Computed values

crystal & symmetry & system & method & remark & result \\
\hline
one Hf atom in Mo(110) (substitutional site, top surface layer) & - & - & BEEF-vdW on rescaled rev-vdW-DF2 geometries & the same calculation in rev-vdW-DF2 missed its lab check on pure metals & reaction energy ΔE for host + Hf(s) → Hf-substituted host + Mo(s) -1.02 eV; E$_{segr}$ from a like site at 4.4 Å depth to this site (negative if exothermic) -0.55 eV \\
low-density amorphous structure of InGaZnO$_{4}$ at 4.75 grams per cubic centimetre & - & O atom (neighbours Ga at 1.86 Å (which has 4 O), Ga at 1.88 Å (3 O), In at 2.15 Å (5 O); 2.36 Å from the defect) at an O vacancy (charge +1; the missing O was bonded to 2 In and 1 Ga; nearest metals Ga at 1.7 Å, In at 2.3 Å, In at 2.3 Å, Ga at 3.3 Å and Zn at 3.3 Å) & LAK on r2SCAN geometries & a learned potential made the glass; this form is never the stable one in HSE06 & l = 0 component of the spin population in the atom's PAW augmentation sphere 0.013 electrons; p-projected spin density integrated over the atomic PAW sphere 0.037 electrons \\
gas-phase dissociation Nb(OEt)4⁺ → Nb(OEt)3⁺ + OEt & - & - & ωB97M-V//ωB97X-D3(BJ) & not checked against measurements; a structure keeps a stray imaginary mode & dissociation energy (T = 0 K) 4.53 eV \\
elemental silicon (Si) & - & C interstitial defect complexed with an O interstitial defect, most stable geometry for each charge state & HSE & - & thermodynamic transition level ε(+1/0) relative to the valence band maximum at a hydrostatic volumetric strain of -1.5% 0.354 eV; thermodynamic transition level ε(+1/0) relative to the valence band maximum at a hydrostatic volumetric strain of +1.5% 0.377 eV; (+1/0) transition level above the valence band maximum under -2% biaxial (001) in-plane strain, for the lowest-energy orientation 0.201 eV; (+1/0) transition level above the valence band maximum under +2% biaxial (001) in-plane strain, for the lowest-energy orientation 0.187 eV; Fermi level above E$_{V}$ at which the stable charge state changes between +1 and 0, for the lowest-energy defect orientation at -1% strain under uniaxial stress along [110] 0.280 eV; Fermi level above E$_{V}$ at which the stable charge state changes between +1 and 0, for the lowest-energy defect orientation at +1% strain under uniaxial stress along [110] 0.323 eV \\
gas-phase electron-impact dissociative ionization e + SnCl$_{2}$(NH$_{2}$)$_{2}$ → SnCl(NH$_{2}$)$_{2}$⁺ + Cl + 2e & - & - & PBE0-D3(BJ)//ωB97X-D3(BJ) & not checked against measurements & thermochemical onset at 0 K 11.02 eV \\
an isolated pair of neutral Ni and Pt atoms & - & lowest electronic state found, relative to the separate atoms & scalar-relativistic PBE0 & not checked against measurements & interaction energy at a separation of 0.8 Å 429.9 eV; interaction energy at a separation of 0.9 Å 254.0 eV \\
a-InZnO (In:Zn = 1:1) & - & metal atom (of those within 4 Å) whose 1s level changes most at an O vacancy (charge +2) & LAK ΔSCF on r2SCAN geometries & not checked against measurements; a learned potential made the glass; without the cell's charged background, about 0.2 eV higher per unit of positive charge; some sites include a lasting rearrangement of the glass & Zn 2p XPS binding-energy shift from the element's average in the defect-free film (mean over 9 Zn-occupied sites) 0.47 eV; Zn 2p BE shift vs. the defect-free film's Zn mean (lowest of 9 Zn sites) -0.06 eV; highest Zn 2p core-level shift among 9 Zn sites, relative to the mean Zn 2p binding energy of the defect-free film 0.91 eV; average Zn 2p binding energy shift of the 3 Zn atoms coordinated by 3 O, with respect to the Zn average in the defect-free film 0.73 eV; average Zn 2p binding energy shift of the 6 Zn atoms coordinated by 4 O, with respect to the Zn average in the defect-free film 0.34 eV \\
fluorine-terminated m-ZrO$_{2}$(-111) with a F surface density of 18.0 nm⁻² & - & reaction Zr* + 4 F* + 4 HI(g) → Zr vacancy + ZrI4(g) + 4 HF(g) at a top Zr atom (originally bonded to already come out onto the surface, 6.4 Å from its site, and has 6 F), restructured surface, 1.33 nm² supercell & ωB97M-V//r2SCAN+rVV10 & r2SCAN+rVV10 missed its lab check on which materials etch; the surface has many rebuilt forms, and lower ones may exist; the surface is metastable, as it has a lower form & net reaction energy per atom removed 3.92 eV \\
aqueous reaction in which H$_{2}$O$_{2}$ oxidizes SiH$_{3}$-H at its Si–H bond & - & one-step oxidation, [etchant] = 1 M, 3 extra explicit H2O & ωB97M-V/SMD//B3LYP-D4 & this method missed its lab check & free energy of the pre-reaction complex with respect to the isolated reactants at 25 °C 24.6 kJ mol⁻¹; ΔG(separated reactants → TS, 25 °C) for concerted formation of Si–O and H–O and cleavage of Si–H and O–O 141.4 kJ mol⁻¹; ΔG$_{PC}$ relative to isolated reactants (T = 25 °C) -400.9 kJ mol⁻¹ \\
gas-phase dissociative electron attachment e⁻ + InMe2(CF3) → InMe(CF3) + CH3⁻ & - & - & B2GP-PLYP-D3(BJ)//ωB97X-D3(BJ) & not checked against measurements & thermochemical onset at 0 K 2.69 eV \\
O(2×2)/Ru(0001) surface with hcp-site O at 1/4 ML coverage & - & surface O atom (bonded to Ru, and to Al of the adsorbate; 0.8 Å above the adsorbate-free surface's top heavy atom) beside reacted AlH3(NMe3) (split into C3H11AlN (on O and Ru) and H (on Ru)), at a coverage of 0.99/nm² & r2SCAN ΔSCF on r2SCAN+rVV10 geometries & its lab check passed, but had no case like this; other products may be lower & E$_{B}$(O 1s) (E$_{F}$ = 0, calibrated to one experimental line) 528.55 eV \\
Mg-doped tetragonal (P42/nmc) HfO$_{2}$ with Mg on 6.25% of cation sites and compensating vacancies on 3.12% of O sites & - & in-plane lattice fixed to the polar phase's (111) plane at 0% biaxial strain, most stable orientation of this phase, one Hf$_{30}$Mg$_{2}$O$_{62}$ special quasirandom structure & GGA-PBEsol & not checked against measurements; the tetragonal cell is distorted, and is tetragonal only on average & ε$_{∞}$ (mean) 5.01 \\
cubic strontium titanium oxide & - & substitutional In on the Sr site, chemical potentials referenced to the elemental phases & rev-vdW-DF2 with HSE06 band edges & not checked against measurements & ΔH$_{f}$ (E$_{F}$ = E$_{VBM}$ + E$_{g}$/2) 4.48 eV; favoured charge state with the Fermi energy at the middle of the band gap 1 e \\
gaseous PH2Et & - & name: ethylphosphine & ωB97M-V//ωB97X-D3(BJ) & - & first vertical ionization energy 9.47 eV \\
gas-phase reaction AlH2(N(CH3)2) → AlH3 + CH3NCH2 & - & - & r2SCAN-D4//PBE0-D3(BJ) & the same calculation in ωB97M-V missed its lab check & heat of reaction, ΔH, at 298 K 198.3 kJ mol⁻¹ \\
SiC & P63mc & Hf on Si's site at the triple Shockley stacking fault (5,3) on (0001), 4H polytype, Zhdanov numbers counted towards the Si face, charge 0 & r2SCAN (VASP) & - & QTAIM charge of Hf in the site adjacent to the fault plane 2.0 e; d$_{min}$(Hf–C) at the site closest to the fault plane 2.087 angstrom; distance of the Hf atom from its nominal position when occupying the site nearest the fault plane 0.01 angstrom; Bader charge on Hf in the bulk-like region far from the fault 2.0 e; shortest Hf–C bond length far from the fault 2.092 angstrom; off-center displacement of Hf far from the fault 0.06 angstrom \\